Ta2WVS8 [Imm2]
functional: LDA
density of states within about 0.4 eV of the Fermi level: 0.555 states/eV per atom

ZrTaC2 [R-3m], neutral vacancy on the Ta sublattice, 32-atom cell
functional: r2SCAN+SOC
density of states within about 0.4 eV of the Fermi level: 0.212 states/eV per atom

Ca2La2Ru [P4/mmm], neutral Ca-on-La antisite, 30-atom cell
functional: r²SCAN
density of states within about 0.4 eV of the Fermi level: 0.882 states/eV per atom

Ta2Si [I4/mcm], Be-for-Si substitution, 6.25% Be
functional: HSE06
density of states within about 0.4 eV of the Fermi level: 0.415 states/eV per atom

Fe12Ga3Ge [Imm2]
functional: r²SCAN
density of states within about 0.4 eV of the Fermi level: 0.569 states/eV per atom
spin polarisation near the Fermi level: -35.14 %
largest spin moment on one atom: 2.527 μB

Hf4Ta3NbN4 [I4mm]
functional: SG4
density of states within about 0.4 eV of the Fermi level: 0.469 states/eV per atom
energy of mixing from HfNbN and HfTaN in the P4/nmm structure: -0.255 meV/atom

Sr5Mg4Zn [P4/mmm], Hg substituting for Zn, 1 in 4
functional: r²SCAN
density of states within about 0.4 eV of the Fermi level: 0.812 states/eV per atom

NaCl-type InTe, S-for-Te substitution, 1 in 16
functional: PBEsol
density of states within about 0.4 eV of the Fermi level: 0.430 states/eV per atom

Ta3Co2Cu [P4/mmm]
functional: BEEF-vdW
density of states within about 0.4 eV of the Fermi level: 1.014 states/eV per atom

Y4CuIn [P21/m]
functional: SCAN+rVV10
density of states within about 0.4 eV of the Fermi level: 0.915 states/eV per atom

YNb2Fe2 [I4/mmm], neutral vacancy on the Fe sublattice, 25-atom cell
functional: HSE06
density of states within about 0.4 eV of the Fermi level: 0.661 states/eV per atom
spin polarisation near the Fermi level: -11.18 %
net spin moment of the cell: 9.397 μB
largest spin moment on one atom: 3.339 μB

Au2CuSn [R3m], Zn-for-Au substitution (11-fold site), 12.5% Zn
functional: TM
density of states within about 0.4 eV of the Fermi level: 0.347 states/eV per atom